Simulation summary

HfO₂ in Pca2₁, orthorhombic, (Ti_Hf–Hᵢ) defect complex, charge -2, spin 1/2, about C1 symmetry, nucleus: Ti with 7 O at 2.08 to 2.47 Å, part of the defect and with the most spin by PBEsol on HSE06 geometries (remark: the electron may be partly the host's own) => Voronoi atomic spin population ρ 0.869 electrons
4H-SiC in P63mc, vanadium (V, which isn't a vacancy) on Si's site next to interstitial C, 4H polytype, charge +2, spin 1/2, on the quasi-cubic site of Si, about Cs symmetry, nucleus: Si with 4 C at 1.87 to 1.90 Å, 4.09 Å from the atom with the most spin, mean of 2 alike by DD-PBE0 on HSE06 geometries => Voronoi atomic spin population ρ 0.013 electrons
zinc-blende GaP, Li_Ga, charge -1, spin 1/2, about C3v symmetry, nucleus: P with 3 Ga at 2.34 Å and 1 Li at 2.54 Å, with the most spin by HSE => Voronoi atomic spin population ρ 0.443 electrons, PAW-sphere s spin population of the atom 0.011 electrons, p-projected spin magnetization within the atom's PAW sphere 0.255 electrons